Calculations on V_Ga near the Al2O3/(0001)-oriented GaN interface (3.4 Å from the Al2O3/Ga-face GaN(0001) interface (interface 1), on the GaN side) with TASK (remark: one site in one model; shallow levels aren't counted; the defect moves or rebonds away from this site; includes a wider rearrangement of the stack) yield a stable charge state at the VBM of GaN of 3 e and an equilibrium charge state with E_F at the conduction band edge of GaN of -3 e. Calculations on an N vacancy with added O near the interface of Si3N4 on the polar faces of GaN (1.4 Å into the amorphous Si3N4 from interface 2, the N face, (000-1), of GaN against Si3N4) with r²SCAN (remark: one site in one model; shallow levels aren't counted) yield a stable charge state at the VBM of GaN of 1 e and an equilibrium charge state with E_F at the conduction band edge of GaN of -1 e. Calculations on O_i near the SiO2/GaN interface, both polar faces of GaN (6.2 Å into the amorphous SiO2 from interface 1, the Ga face, (0001), of GaN against SiO2, bonded to 1 O + 1 Si at charge +1, bonded to 1 Ga + 1 Si at charge -2) with r²SCAN (remark: one site in one model; shallow levels aren't counted; its depth differs with its charge) yield a stable charge state at the VBM of GaN of 0.00 e and an equilibrium charge state with E_F at the conduction band edge of GaN of -2 e. Calculations on an N vacancy with added F near the interface of Al2SiO5 on GaN(0001) (0.8 Å into the GaN from interface 2, the N face, (000-1), of GaN against Al2SiO5) with r²SCAN (remark: one site in one model; shallow levels aren't counted; includes a wider rearrangement of the stack; its depth differs with its charge) yield a stable charge state at the VBM of GaN of 2 e and an equilibrium charge state with E_F at the conduction band edge of GaN of 0.00 e. With HISS, we obtain for near-interface Ga vacancy in a pseudomorphic Al0.5Ga0.5N/GaN(0001) heterostructure (in Al0.5Ga0.5N, 4.1 Å from interface 1 (GaN (0001), Ga face, against Al0.5Ga0.5N), 4 N first neighbours) (remark: one site in one model; shallow levels aren't counted; the defect moves or rebonds away from this site; a broken-symmetry spin state) a stable charge state at the VBM of GaN of 4 e and an equilibrium charge state with E_F at the conduction band edge of GaN of -3 e.